Calculated properties

[HSE06 hybrid DFT] BaMgAl3 in F222: calculated band gap Eg = 0.0 eV
[HSE06 hybrid DFT] Sn5Ge2Si3 in Imm2: mean atomic volume = 28 Å3/atom
[DFT-LDA] Pd3In in Pm-3m: mean atomic volume = 15 Å3/atom
[DFT (PBEsol)] VTi2S3Se3 in P3m1 (remark: doubtful: it includes the strain energy of another functional's geometry): E_form = -1.1 eV/atom
[DFT-LDA] BaGa2SiN4 in I-42m: calculated minimum vertical band gap = 0.359 eV
[HSEsol] W3Mo5 in C2, on the lattice of Ta3Mo5: calculated band gap Eg = 0.0 eV
[HSE06 hybrid DFT] MgZn4SSe4 in I-4m2, -2% uniaxial strain along [001]: a-axis lattice constant = 4.052 Å, lattice constant c = 27.99 Å, ρ = 4.580 g cm⁻³, mean nearest-neighbour distance = 2.447 Å, d_min(Se–first shell) = 2.461 Å, longest Se–neighbour distance in the first coordination sphere = 2.545 Å
[HSE06 hybrid DFT] Rh3Pt in Pm-3m: density of states within about 0.2 eV of the Fermi energy = 1.012 states/eV per atom, mean magnitude of the group velocity on the Fermi surface = 5.456 10⁵ m/s
[PET-OMat-S (machine-learned potential)] MgTl2SiTe4 in I-42m: E_form = -0.4 eV/atom
[r2SCAN meta-GGA] BaPtZn3 in I4mm: density of states within about 0.2 eV of the Fermi energy = 0.479 states/eV per atom, free-carrier plasma energy averaged over all directions = 5.072 eV, basal-plane Drude plasma energy ħω_p = 5.499 eV, bare c-axis plasma frequency ωp,c = 4.086 eV, orientationally averaged ρλ figure of merit = 13.05 10⁻¹⁶ Ω m², bulk resistivity × MFP, basal plane = 11.39 10⁻¹⁶ Ω m²
[DFT (PBEsol)] In4N3As in P3m1: lowest zone-centre optic mode frequency (negative when imaginary) = 32.81 cm-1
[MACE-MPA-0 (machine-learned potential)] La3Y3Li3Mg2Al in Imm2: E_form = -0.1 eV/atom